formula	symmetry	system	theory	remark	result
Sr$_{2}$PdO$_{3}$	No. 71	neutral palladium vacancy defect (v$_{Pd}$), +3.6% biaxial strain in the (001) plane, 30-atom supercell	vdW-DF	doubtful	total magnetic moment per cell 2 Bohr magnetons; highest spin moment of any atom 0.272 Bohr magnetons
hexagonal Pd$_{2}$Ge	-	-	MACE-MPA-0 (machine-learned potential)	-	V/N 15.5 Å³/atom